Computed values

- N on O's site near the interface of amorphous Al2O3 on amorphous InGa3Zn2O8, 1.1 Å into the amorphous InGa3Zn2O8 from interface 1, at a site bonded to 2 Ga + 1 In: DFT-r2SCAN (remark: one site in one model; a metastable level in HSE06; the glass itself may hold the carrier; the same calculation in HSE06 missed its lab check) 0/-1 CTL referenced to the VBM of amorphous InGa3Zn2O8 0.73 eV